Simulation summary

| Formula | Case | Functional | Remark | Result |
|---|---|---|---|---|
| MoF adsorbed on the Mo(110) surface precovered with 8.9 × 10^14 C atoms/cm² | A = 1.12 nm² | rev-vdW-DF2 | the surface itself rearranges; the layer rearranges into a higher form than its reference, and a lower one may exist; the layer has a lower arrangement that the search missed; may include a further rebuilding of the surface | shortest bond from adsorbate Mo to surface Mo 2.73 Å; Mo-F bond length within the adsorbate 1.88 Å |
| MoO₂(HCl)NCl/β-Mo₂N(001) (mixed Mo/N termination) | - | rev-vdW-DF2 | some starts fell apart, so it may be short-lived | shortest bond from adsorbate Mo to surface Mo 2.68 Å; shortest bond from adsorbate Cl to surface Mo 2.44 Å; shortest bond from adsorbate N to surface Mo 1.75 Å; shortest bond from adsorbate O to surface Mo 1.98 Å; longest Mo-Cl bond length within the adsorbate 2.81 Å; Cl-H bond length within the adsorbate 1.31 Å |